{"formula": "palmierite-type Ba3Nb2O8", "sg": "R-3m", "case": "hafnium-on-barium substitution (4-fold site), 1 out of 6", "xc": "MACE-MPA-0 (machine-learned potential)", "ΔE_sub [eV]": 3.30}